DFT results

At the HSE06 + Boltzmann transport with a constant mean free path level, CdAu$_{3}$ in Pm-3m, #221 (r2SCAN structure) (remark: the same calculation in r2SCAN missed its lab check) shows an ordinary Hall coefficient R$_{0}$ in the weak-field limit at 295 K (negative for electron-like carriers) of -0.586 ×10⁻¹⁰ m³/C. According to LAK + Boltzmann transport with a constant relaxation time, LuIrSi in Pnma (r2SCAN structure, axes b < a < c) (remark: the same calculation in r2SCAN missed its lab check on Hall coefficients for a constant mean free path; the mean Hall coefficient's sign depends on the scattering that is assumed) has an ordinary Hall effect (OHE) coefficient in a weak a-axis magnetic field at 295 K (negative for electrons) of 5.84 ×10⁻¹⁰ m³/C, a normal Hall coefficient at 295 K (low field along b, negative for n-type conduction) of 3.02 ×10⁻¹⁰ m³/C, an initial slope dρ_H/dB of the ordinary Hall resistivity at 295 K for B ∥ c (negative if electron-like) of -4.24 ×10⁻¹⁰ m³/C and a direction-averaged ordinary low-field Hall coefficient R$_{H}$ at 295 K (negative for electrons) of 1.54 ×10⁻¹⁰ m³/C. According to r²SCAN + Boltzmann transport with electron-phonon scattering, CaF2-type NiSi$_{2}$ (remark: this method missed its lab check on Hall coefficients for a constant mean free path) has an ordinary Hall coefficient R$_{0}$ in the weak-field limit at 295 K (negative for electron-like carriers) of 3.21 ×10⁻¹⁰ m³/C and a phonon-limited Hall mobility μ$_{H}$ at 295 K of 28 cm²/Vs. At the LAK + Boltzmann transport with a constant relaxation time level, Pd$_{5}$La in P6/mmm, #191 (r2SCAN structure) (remark: the same calculation in r2SCAN missed its lab check on Hall coefficients for a constant mean free path) shows an ordinary Hall effect (OHE) coefficient in a weak a-axis magnetic field at 295 K (negative for electrons) of -0.117 ×10⁻¹⁰ m³/C, an initial slope dρ_H/dB of the ordinary Hall resistivity at 295 K for B ∥ c (negative if electron-like) of 1.39 ×10⁻¹⁰ m³/C and a direction-averaged ordinary low-field Hall coefficient R$_{H}$ at 295 K (negative for electrons) of 0.383 ×10⁻¹⁰ m³/C. At the HSE06 + Boltzmann transport with a constant mean free path level, CdLi$_{2}$Ge in Fm-3m, #225 (r2SCAN structure) (remark: the same calculation in r2SCAN missed its lab check; the lattice has imaginary phonons at 295 K in one or more functionals; the mean Hall coefficient's sign depends on the scattering that is assumed) shows an ordinary Hall coefficient R$_{0}$ in the weak-field limit at 295 K (negative for electron-like carriers) of 1.11 ×10⁻¹⁰ m³/C. At the PBEsol + Boltzmann transport with a constant relaxation time level, CsCl-type LuHg in Pm-3m (r2SCAN structure) (remark: the same calculation in r2SCAN missed its lab check on Hall coefficients for a constant mean free path) shows an ordinary Hall coefficient R$_{0}$ in the weak-field limit at 295 K (negative for electron-like carriers) of 0.381 ×10⁻¹⁰ m³/C. According to LAK + Boltzmann transport with a constant mean free path, AuLaSb$_{2}$ in P4/nmm, #129 (r2SCAN structure) (remark: the same calculation in r2SCAN missed its lab check; without dispersion, so weakly bound layers or chains may lie too far apart; the mean Hall coefficient's sign depends on the scattering that is assumed; so anisotropic that a polycrystal's value can lie far from the mean) has an ordinary Hall effect (OHE) coefficient in a weak a-axis magnetic field at 295 K (negative for electrons) of 2.88 ×10⁻¹⁰ m³/C, an initial slope dρ_H/dB of the ordinary Hall resistivity at 295 K for B ∥ c (negative if electron-like) of 3.69 ×10⁻¹⁰ m³/C and a direction-averaged ordinary low-field Hall coefficient R$_{H}$ at 295 K (negative for electrons) of 3.15 ×10⁻¹⁰ m³/C. At the r²SCAN + Boltzmann transport with a constant relaxation time level, L12 Ir$_{3}$Sc in Pm-3m, #221 (r2SCAN structure) (remark: this method missed its lab check on Hall coefficients for a constant mean free path) shows an ordinary Hall coefficient R$_{0}$ in the weak-field limit at 295 K (negative for electron-like carriers) of 1.20 ×10⁻¹⁰ m³/C.